- o-Hf0.5Zr0.5O2 layer with TiN(111) contacts on both sides and a surplus of 5.6 O atoms per nm², Ti atom (bonded to 1 C at 2.09 Å and 5 N at 2.10 to 2.17 Å; bonded to the added C; 2.3 Å into the electrode from the electrode's outer plane that the polarization points towards) at C on N's site (1.1 Å into the electrode from the electrode's outer plane that the polarization points towards) in a stack: r²SCAN (remark: one small model of the interface; the oxide has a head-to-head domain wall) Bader charge on Ti in the ground state 1.80 e
- Ti on Ta's site in amorphous Ni50Ta50, mean over sites: r²SCAN (remark: a learned potential made the glass) QTAIM charge of Ti 1.17 e, V_Bader(Ti) 10.2 Å³, Ti magmom 0.1 μB, distance between Ti and the closest atom 2.43 Å
- substitutional Ti on the Ru site in amorphous Ru50Zr50, mean over sites: r²SCAN (remark: a learned potential made the glass) QTAIM charge of Ti 0.87 e, V_Bader(Ti) 12.9 Å³, Ti magmom 0 μB, distance between Ti and the closest atom 2.42 Å
- Ti-atom interstitial in amorphous SiCN:H film material with hydrogen concentration of 21 at.%, charge 0, mean over cells: r²SCAN (remark: the glass is a bond-switching model; a saddle is unconfirmed) Bader charge of titanium (Ti) at the saddle point of the diffusion hop 1.59 e, transition-state total magnetic moment for migration 0.0 μB, distance from Ti to its nearest atom at the transition state of migration 1.93 Å, E_strain of the glass (transition state of migration) 5.58 eV
- Al3Ru2 [I4/mmm, no. 139], Ti diffusing by the vacancy mechanism, on Ru's site, paired with a vacancy of Ru: r²SCAN (remark: a structure wasn't relaxed in its final electronic state) QTAIM charge of Ti in the ground-state configuration 1.11 e, magnetic moment of Ti in the lowest-energy state 0 μB, ΔV_rel (ground state) 4.2 Å³, shortest Ti-Ru distance in the lowest-energy state 2.48 Å, shortest Ti-Al distance in the lowest-energy state 2.68 Å
- clean TiN(100) slab, surface Ti atom (bonded to 5 N, and to Cl of the adsorbate; 0.1 Å below the adsorbate-free surface's top heavy atom; one of 2 alike) beside intact adsorbed HfCp2Cl2, coverage 0.86 per nm²: r2SCAN on r2SCAN+rVV10 geometries Bader charge on Ti in the ground state 1.85 e, Bader charge on Ti in the core-hole state, including the charge of the hole 1.47 e
- interstitial Ti in amorphous Si4O5N2, charge +1, mean over cells' lowest sites: r²SCAN (remark: a learned potential made the glass) QTAIM charge of Ti 1.90 e, total magnetisation 1 μB
- bare Ti(0001) surface, surface Ti atom (bonded to H and 9 Ti, and to S of the adsorbate; 0.1 Å below the adsorbate-free surface's top heavy atom) beside reacted EtSH (split into C2H5S (on Ti) and H (on Ti)), coverage 0.84 per nm²: r2SCAN on r2SCAN+rVV10 geometries (remark: other products may be lower) Bader charge on Ti in the ground state 0.34 e, Bader charge on Ti in the core-hole state, including the charge of the hole -0.32 e